| compound | symmetry | method | remark | formation energy per atom [eV atom⁻¹] |
|---|---|---|---|---|
| rhombohedral ZrSi3C4 | R3m, No. 160 | r²SCAN+rVV10 | doubtful: it includes the strain energy of another functional's geometry | -0.18 |